We ran r2SCAN+rVV10 on a shorted capacitor of wurtzite Al0.67Sc0.33N (0001) on Pt(111) and under Nb-ended NbN(111) (8 cation planes thick, ordered alloy with zigzag chains of the rarer cation, fcc Pt and rock-salt NbN strained to fit the film, abrupt single-domain model, polarized away from the top interface, planes counted from the interface that the polarization points away from) (remark: not checked against measurements; the top electrode is strained by up to 5.0%) and found that its DOS at the Fermi level in cation layer 1 is 0.019 per eV per cation, its DOS at the Fermi level in cation layer 2 is 0.0018 per eV per cation, its DOS at the Fermi level in cation layer 3 is 0.00021 per eV per cation, its DOS at the Fermi level in cation layer 4 is 4.8e-05 per eV per cation, its DOS at the Fermi level in cation layer 5 is 0.00028 per eV per cation and its DOS at the Fermi level in cation layer 6 is 0.00070 per eV per cation.